First-principles data

Crystal & Space group & System & Method & Remark & Total spin moment per cell [μ_B] & Maximum site-projected spin moment [μ_B] \\
\hline
La₄Se₃O₄ & #38 & Sb_Se (13-fold site), 1 in 9 & GGA-PBEsol & doubtful & 0.332 & 0.059 \\